Simulation summary

Within DFT (r2SCAN), YPd2Sb2 in P4/nmm is found to have a ΔE_f of -0.78 eV atom⁻¹.

MgGeO2 in Pm, No. 6 was studied in PBE+D3(BJ) (remark: doubtful: it includes the strain energy of another functional's geometry), where its ΔE_f equals -1.79 eV atom⁻¹.

Within LAK, YSc5N6 in P2/m, No. 10 (remark: doubtful: it includes the strain energy of another functional's geometry) is found to have a ΔE_f of -2.02 eV atom⁻¹.

Within MACE-MPA-0 (machine-learned potential), TaAl3 (tantalum trialuminide) in I4/mmm, No. 139 is found to have a ΔE_f of -0.23 eV atom⁻¹.

Within PBE+D3(BJ), Cd2Ti2P3Cl3 in C2/m is found to have a ΔE_f of -0.65 eV atom⁻¹.

Within MACE-MPA-0 (machine-learned potential), BeTiN2 in P-6m2, No. 187 (remark: doubtful: it includes the strain energy of another functional's geometry) is found to have a ΔE_f of -0.37 eV atom⁻¹.

Within DFT (r2SCAN), NaMgBi in P4/nmm, No. 129 is found to have a ΔE_f of -0.53 eV atom⁻¹.

ordered Cd0.5Hg0.5S0.5Te0.5 in P4/mmm, No. 123 was studied in MACE-MPA-0 (machine-learned potential), where its ΔE_f equals -0.15 eV atom⁻¹.